## Al₂GaScO₆ in No. 160
DFT-PBEsol results
effective mass of electrons: 0.43 m₀

## Mg5Sn3Se8 in R-3m
EV93 results
effective mass of electrons: 0.22 m₀

## NaK₂I₃ in No. 71
DFT-r2SCAN results
effective mass of electrons: 0.33 m₀

## Zn₅MgO₆ in No. 157
DFT-PBEsol results
effective mass of electrons: 0.19 m₀

## Al4PAs3 in I-42m
AK13 results
effective mass of electrons: 0.39 m₀

## Hg₂ZnMgS₄ in No. 121
HISS results
effective mass of electrons: 0.18 m₀

## BiSbTe3 in P2/m
DFT-PBEsol results
remark: doubtful: the gap is so narrow that the bands may be inverted
effective mass of electrons: 0.09 m₀

## ZrSrTeO₆ in No. 149
DFT-PBEsol results
effective mass of electrons: 0.56 m₀